Calculated properties

- Zr2Co12GaSi6 (P1), middle pair: DFT (r2SCAN) binding energy E$_{b}$ of the defect pair (negative for attraction) 0.745 eV
- intermetallic Ti$_{9}$Sc$_{2}$Al$_{25}$ (Cm), close dopant pair: BEEF-vdW (remark: doubtful: it includes the strain energy of another functional's geometry) binding energy E$_{b}$ of the defect pair (negative for attraction) 0.546 eV
- intermetallic Mg$_{4}$MnNi$_{7}$ (C222$_{1}$), intermediate defect pair: MS1 (remark: doubtful: it includes the strain energy of another functional's geometry) binding energy E$_{b}$ of the defect pair (negative for attraction) 0.092 eV
- As$_{14}$In$_{2}$Te$_{19}$ (P1), intermediate defect pair: PET-MAD-S 1.6+D3(BJ) (machine-learned potential) binding energy E$_{b}$ of the defect pair (negative for attraction) -0.287 eV